Calculated properties

Li6NiV2F18 (C2/m) was studied in PBE+U, where its lattice parameter a equals 15.51 Å, its b-axis length equals 8.954 Å, its lattice parameter c equals 4.607 Å and its β (conventional cell) equals 90.30 deg.
SnPtS4 (P2/m) (at 4 GPa) was studied in PBE+D3(BJ), where its lattice parameter a equals 4.897 Å, its b-axis length equals 3.615 Å, its lattice parameter c equals 6.227 Å, its density equals 6.659 g/cm3, its mean distance to the closest neighbouring atom equals 2.417 Å and its shortest bond length from Sn to its first coordination sphere equals 2.528 Å.
SnSi5C2Ge4 (Cm) (+0.8% uniaxial strain along [100]) was studied in GGA-PBE, where its lattice parameter a equals 16.48 Å, its b-axis length equals 3.733 Å, its lattice parameter c equals 7.523 Å, its density equals 4.229 g/cm3, its mean distance to the closest neighbouring atom equals 2.152 Å and its shortest bond length from C to its first coordination sphere equals 1.915 Å.
Ta2LiKO6 (Pmm2, No. 25) (+0.8% uniaxial strain along [010]) was studied in GGA-PBE, where its lattice parameter a equals 4.002 Å, its b-axis length equals 8.066 Å, its lattice parameter c equals 4.027 Å, its density equals 6.437 g/cm3, its mean distance to the closest neighbouring atom equals 2.038 Å and its shortest bond length from Ta to its first coordination sphere equals 1.884 Å.